Relaxed structures from a DFT study of La on Hf's site next to Si on Hf's site in HfO2 (P21/c)

They can include metastable forms and reference structures, such as a clean host or a free molecule. Learned potentials proposed many of the starting structures, and made any amorphous part.

A periodic cell (Hf46LaO96Si, charge -1), relaxed in HSE06:
144
Lattice="-4.2463 10.3485 -5.2284 4.2463 10.3485 5.2284 11.134 -5.1742 -5.2284" pbc="T T T"
Hf 7.795 7.593 -8.958
O 6.174 6.478 -8.077
O 6.507 3.764 -7.86
O 6.688 9.095 -7.737
O 3.409 6.861 -7.069
O 8.589 7.066 -7.107
O 8.507 1.818 -6.941
Hf 5.048 2.767 -6.751
Hf 5.141 7.937 -6.764
Hf -0.001 7.986 -6.75
La 7.552 5.226 -6.433
Hf 7.342 0.212 -6.314
Hf 2.212 5.387 -6.319
Hf 2.237 10.559 -6.325
Hf 7.365 10.563 -6.324
O 9.027 -0.898 -6.038
O 3.906 4.278 -6.02
O 3.937 9.449 -6.034
O 9.088 9.496 -6.02
O -1.24 9.402 -5.942
O 10.868 -3.85 -5.406
O 5.755 1.278 -5.351
O 9.532 4.372 -5.423
O 0.651 11.67 -5.372
O 10.851 1.284 -5.312
O 0.643 6.507 -5.34
O 5.725 6.539 -5.287
O 5.777 11.667 -5.328
O 10.921 11.708 -5.312
O 6.157 3.729 -5.072
O 1.123 9.023 -5.131
O 6.26 9.03 -5.121
O 2.977 11.236 -4.458
O -2.173 11.266 -4.455
O 8.087 0.909 -4.428
O 2.947 6.04 -4.436
O 8.095 11.236 -4.431
O 8.07 6.029 -4.234
Hf 4.673 10.122 -4.154
Hf 9.757 15.298 -4.164
Hf 9.8 -0.216 -4.125
Hf 4.681 4.964 -4.148
Hf 9.797 10.113 -4.138
Hf -0.46 10.156 -4.135
Si 9.306 5.028 -3.909
Hf 11.997 7.493 -3.786
Hf 6.881 2.36 -3.677
Hf 12.042 2.394 -3.704
Hf 1.78 7.548 -3.711
Hf 6.837 7.561 -3.691
Hf 1.784 12.719 -3.711
Hf 6.872 12.7 -3.695
Hf 12.032 12.747 -3.65
O -1.597 13.86 -3.482
O 8.593 -1.703 -3.417
O 3.476 3.471 -3.403
O 3.497 8.623 -3.432
O 8.587 8.628 -3.41
O 3.485 13.829 -3.394
O 8.496 13.848 -3.398
O 8.589 3.682 -3.252
O -1.795 8.903 -3.102
O 10.313 6.027 -2.981
O 0.217 11.625 -2.788
O 5.337 16.794 -2.751
O 10.437 1.226 -2.713
O 5.344 1.269 -2.744
O 5.308 6.416 -2.706
O 0.19 6.464 -2.699
O 10.502 11.526 -2.717
O 5.305 11.587 -2.718
O 0.667 9.11 -2.581
O 5.806 -1.244 -2.504
O 0.634 3.917 -2.491
O 5.799 3.915 -2.485
O 10.897 8.976 -2.501
O 5.803 9.079 -2.508
O 0.728 14.309 -2.509
O 5.782 14.263 -2.476
O 11.044 3.708 -2.376
O 12.656 6.843 -1.887
O 12.842 1.648 -1.826
O 2.532 1.682 -1.83
O 7.674 1.705 -1.841
O 2.517 6.889 -1.829
O 7.595 6.908 -1.777
O 7.629 12.005 -1.83
O 2.537 12.056 -1.846
O 2.548 17.226 -1.816
Hf -0.953 2.776 -1.559
Hf -0.833 13.21 -1.566
Hf 4.223 2.813 -1.526
Hf 9.4 2.794 -1.481
Hf 4.225 7.97 -1.526
Hf 9.293 7.995 -1.513
Hf 4.215 13.153 -1.516
Hf -0.768 8.01 -1.416
Hf 1.315 0.215 -1.082
Hf 11.563 5.296 -1.143
Hf 1.328 5.392 -1.073
Hf 6.458 5.38 -1.071
Hf 1.344 10.543 -1.078
Hf 6.42 10.551 -1.077
Hf 1.343 15.767 -1.061
O 3.176 9.553 -0.856
O 3.049 4.313 -0.827
O 13.301 4.272 -0.802
O 8.156 9.456 -0.78
O 3.045 14.656 -0.768
O 8.151 4.27 -0.743
O 10.007 6.487 -0.209
O -0.065 11.83 -0.242
O 4.893 6.516 -0.105
O 0.705 8.789 -0.081
O 4.909 11.696 -0.107
O 0.214 3.846 0.095
O 5.357 3.844 0.11
O 10.46 3.838 0.144
O 5.405 9.01 0.126
O 10.477 9.012 0.116
O 5.36 14.201 0.135
O 0.27 14.278 0.141
O 0.255 19.386 0.116
O 12.297 6.04 0.744
O 2.083 6.045 0.777
O 7.206 6.063 0.808
O 2.12 11.204 0.791
O 7.215 11.238 0.785
O 2.136 16.482 0.83
Hf 3.809 4.993 1.075
Hf 8.908 4.96 1.097
Hf 3.81 10.121 1.082
Hf 8.925 10.138 1.09
Hf 3.792 15.303 1.105
Hf 11.161 7.534 1.497
Hf 6.031 7.553 1.542
Hf 6.022 12.721 1.53
O 2.668 8.62 1.824
O 7.732 8.665 1.845
O 2.575 13.788 1.782
O 4.47 6.443 2.517
O 4.443 11.605 2.485
O 4.957 9.094 2.737
Hf 3.374 7.962 3.706

A periodic cell (Hf46LaO96Si, charge -1), relaxed in DD-r2SCAN (22% exact exchange):
144
Lattice="-4.2408 10.328 -5.2028 4.2408 10.328 5.2028 11.0645 -5.164 -5.2028" pbc="T T T"
Hf 7.725 7.583 -8.914
O 6.11 6.464 -8.033
O 6.447 3.76 -7.827
O 6.633 9.082 -7.706
O 3.354 6.865 -7.018
O 8.498 7.087 -7.045
O 8.426 1.835 -6.886
Hf 5.002 2.758 -6.718
Hf 5.096 7.914 -6.732
Hf -0.022 7.964 -6.718
La 7.515 5.204 -6.411
Hf 7.281 0.209 -6.283
Hf 2.177 5.372 -6.288
Hf 2.202 10.532 -6.293
Hf 7.303 10.538 -6.292
O 8.975 -0.876 -6.025
O 3.879 4.287 -6.008
O 3.909 9.446 -6.019
O 9.042 9.507 -6.011
O -1.245 9.398 -5.925
O 10.789 -3.841 -5.374
O 9.494 4.375 -5.39
O 5.701 1.276 -5.32
O 10.774 1.282 -5.281
O 0.614 6.495 -5.309
O 5.675 6.525 -5.26
O 0.62 11.647 -5.338
O 5.721 11.644 -5.296
O 10.842 11.686 -5.279
O 6.115 3.718 -5.053
O 1.104 9.001 -5.11
O 6.217 9.008 -5.102
O 8.019 0.889 -4.389
O 2.903 6.008 -4.398
O -2.196 11.223 -4.41
O 2.93 11.191 -4.416
O 8.02 11.189 -4.387
O 7.998 5.99 -4.192
Hf 9.736 -0.213 -4.103
Hf 4.646 4.956 -4.13
Hf -0.471 10.138 -4.113
Hf 4.635 10.103 -4.132
Hf 9.735 10.099 -4.118
Hf 9.692 15.272 -4.144
Si 9.248 5.014 -3.879
Hf 11.921 7.484 -3.764
Hf 6.831 2.358 -3.658
Hf 11.971 2.387 -3.684
Hf 1.757 7.534 -3.693
Hf 6.791 7.545 -3.678
Hf 1.758 12.695 -3.69
Hf 6.819 12.677 -3.676
Hf 11.956 12.725 -3.632
O -1.584 13.802 -3.486
O 8.549 -1.718 -3.418
O 3.459 3.443 -3.403
O 3.479 8.586 -3.43
O 8.55 8.584 -3.418
O 3.468 13.778 -3.396
O 8.451 13.799 -3.402
O 8.541 3.657 -3.247
O -1.796 8.881 -3.086
O 10.236 6.024 -2.948
O 0.194 11.597 -2.763
O 10.368 1.225 -2.693
O 5.299 1.263 -2.725
O 0.17 6.449 -2.681
O 5.265 6.401 -2.689
O 10.431 11.506 -2.698
O 5.258 11.56 -2.699
O 5.291 16.757 -2.731
O 0.657 9.092 -2.57
O 5.773 -1.241 -2.497
O 0.628 3.91 -2.484
O 5.765 3.909 -2.477
O 10.84 8.968 -2.493
O 5.771 9.062 -2.501
O 5.748 14.235 -2.47
O 0.72 14.281 -2.501
O 10.978 3.712 -2.381
O 12.571 6.85 -1.859
O 2.497 1.696 -1.803
O 7.614 1.717 -1.813
O 12.753 1.668 -1.794
O 2.484 6.89 -1.804
O 7.535 6.913 -1.753
O 2.499 12.05 -1.816
O 7.564 12.003 -1.802
O 2.512 17.209 -1.792
Hf -0.956 2.767 -1.55
Hf -0.836 13.182 -1.554
Hf 4.196 2.803 -1.517
Hf 9.346 2.785 -1.475
Hf 4.196 7.952 -1.517
Hf 9.244 7.971 -1.511
Hf 4.187 13.121 -1.508
Hf -0.77 7.988 -1.406
Hf 1.299 0.212 -1.075
Hf 11.496 5.285 -1.138
Hf 1.315 5.375 -1.069
Hf 6.417 5.367 -1.068
Hf 1.325 10.518 -1.067
Hf 6.381 10.525 -1.073
Hf 1.328 15.732 -1.057
O 3.164 9.552 -0.869
O 3.043 4.322 -0.84
O 8.118 4.282 -0.756
O 13.243 4.286 -0.818
O 8.125 9.454 -0.798
O 3.038 14.645 -0.781
O 9.945 6.476 -0.199
O -0.08 11.809 -0.229
O 4.857 6.503 -0.1
O 0.714 8.759 -0.085
O 4.874 11.673 -0.101
O 0.214 3.835 0.089
O 5.335 3.832 0.106
O 10.411 3.827 0.136
O 5.377 8.988 0.119
O 10.43 8.992 0.109
O 0.272 14.249 0.137
O 5.336 14.169 0.129
O 0.255 19.344 0.112
O 2.057 6.006 0.794
O 7.154 6.03 0.821
O 12.22 6.011 0.757
O 2.09 11.16 0.808
O 7.163 11.193 0.8
O 2.115 16.435 0.842
Hf 3.793 4.982 1.071
Hf 8.864 4.952 1.091
Hf 3.791 10.103 1.077
Hf 8.882 10.119 1.083
Hf 3.776 15.275 1.099
Hf 5.999 7.54 1.534
Hf 11.103 7.522 1.49
Hf 5.992 12.697 1.522
O 2.675 8.578 1.798
O 7.709 8.626 1.817
O 2.577 13.744 1.757
O 4.445 6.426 2.51
O 4.418 11.58 2.479
O 4.943 9.079 2.72
Hf 3.366 7.944 3.69

A periodic cell (Hf46LaO96Si, charge -1), relaxed in r2SCAN:
144
Lattice="-4.2421 10.3633 -5.2226 4.2421 10.3633 5.2226 11.0983 -5.1817 -5.2226" pbc="T T T"
Hf 7.755 7.603 -8.951
O 6.131 6.485 -8.067
O 6.476 3.771 -7.856
O 6.665 9.113 -7.734
O 8.531 7.11 -7.072
O 3.374 6.89 -7.042
O 8.458 1.84 -6.911
Hf 5.12 7.947 -6.756
Hf 5.024 2.771 -6.741
Hf -0.01 7.997 -6.741
La 7.536 5.227 -6.436
Hf 7.307 0.214 -6.309
Hf 2.19 5.396 -6.314
Hf 2.216 10.574 -6.318
Hf 7.329 10.58 -6.318
O 9.004 -0.879 -6.052
O 3.896 4.304 -6.034
O -1.236 9.435 -5.954
O 3.926 9.478 -6.045
O 9.07 9.539 -6.036
O 10.82 -3.853 -5.396
O 9.521 4.389 -5.417
O 0.628 11.688 -5.36
O 5.719 1.282 -5.343
O 10.804 1.288 -5.303
O 0.62 6.518 -5.331
O 5.69 6.549 -5.282
O 5.739 11.684 -5.319
O 10.872 11.726 -5.301
O 6.14 3.731 -5.07
O 1.119 9.03 -5.126
O 6.243 9.039 -5.12
O 8.046 0.892 -4.404
O 2.918 6.028 -4.411
O 2.945 11.228 -4.43
O 8.047 11.226 -4.401
O -2.193 11.26 -4.424
O 8.022 6.012 -4.209
Hf 9.722 15.319 -4.159
Hf 9.767 -0.218 -4.117
Hf 4.664 4.968 -4.143
Hf 4.654 10.132 -4.147
Hf 9.765 10.127 -4.132
Hf -0.464 10.167 -4.128
Si 9.278 5.028 -3.895
Hf 11.954 7.506 -3.777
Hf 6.852 2.36 -3.674
Hf 12.002 2.392 -3.7
Hf 1.765 7.555 -3.708
Hf 6.809 7.567 -3.693
Hf 1.766 12.733 -3.706
Hf 6.838 12.714 -3.692
Hf 11.988 12.763 -3.648
O -1.584 13.849 -3.502
O 8.572 -1.724 -3.435
O 3.471 3.455 -3.419
O 3.492 8.615 -3.445
O 8.574 8.612 -3.432
O 3.48 13.824 -3.412
O 8.473 13.845 -3.419
O 8.566 3.663 -3.262
O -1.792 8.904 -3.107
O 10.27 6.045 -2.961
O 0.196 11.636 -2.775
O 10.392 1.229 -2.706
O 5.312 1.268 -2.738
O 5.277 6.422 -2.701
O 0.173 6.47 -2.693
O 10.455 11.544 -2.711
O 5.27 11.599 -2.711
O 5.304 16.814 -2.744
O 0.668 9.123 -2.577
O 5.793 -1.244 -2.504
O 0.636 3.924 -2.49
O 5.786 3.924 -2.485
O 10.873 8.999 -2.5
O 5.793 9.093 -2.509
O 0.729 14.33 -2.509
O 5.768 14.285 -2.477
O 11.011 3.724 -2.389
O 12.607 6.873 -1.863
O 2.507 1.704 -1.806
O 7.635 1.723 -1.817
O 12.787 1.676 -1.797
O 2.494 6.916 -1.807
O 7.557 6.936 -1.757
O 7.585 12.044 -1.806
O 2.51 12.091 -1.821
O 2.521 17.27 -1.795
Hf -0.954 2.782 -1.554
Hf -0.835 13.232 -1.559
Hf 4.21 2.818 -1.521
Hf 9.372 2.799 -1.479
Hf 4.211 7.984 -1.521
Hf 9.268 8.005 -1.514
Hf 4.2 13.172 -1.512
Hf -0.768 8.019 -1.411
Hf 1.302 0.218 -1.082
Hf 11.523 5.308 -1.145
Hf 1.319 5.399 -1.074
Hf 6.432 5.39 -1.073
Hf 1.327 10.558 -1.074
Hf 6.393 10.566 -1.078
Hf 1.33 15.79 -1.062
O 3.17 9.584 -0.873
O 3.05 4.339 -0.846
O 8.138 4.298 -0.762
O 13.273 4.302 -0.823
O 8.143 9.488 -0.802
O 3.045 14.695 -0.787
O 9.966 6.499 -0.202
O -0.085 11.848 -0.23
O 4.865 6.526 -0.102
O 0.718 8.793 -0.08
O 4.882 11.714 -0.104
O 0.218 3.849 0.091
O 5.35 3.844 0.109
O 10.438 3.84 0.138
O 5.394 9.018 0.121
O 10.457 9.023 0.112
O 5.352 14.217 0.132
O 0.276 14.296 0.14
O 0.26 19.41 0.114
O 2.062 6.027 0.801
O 7.17 6.05 0.828
O 12.248 6.03 0.763
O 2.094 11.197 0.813
O 7.179 11.231 0.806
O 2.119 16.489 0.849
Hf 3.802 4.994 1.078
Hf 8.885 4.964 1.097
Hf 3.799 10.133 1.084
Hf 8.902 10.149 1.09
Hf 3.784 15.323 1.105
Hf 11.124 7.543 1.493
Hf 6.008 7.561 1.538
Hf 6.001 12.736 1.527
O 2.676 8.608 1.804
O 7.723 8.653 1.821
O 2.58 13.79 1.76
O 4.447 6.448 2.518
O 4.421 11.619 2.486
O 4.954 9.111 2.732
Hf 3.37 7.976 3.706
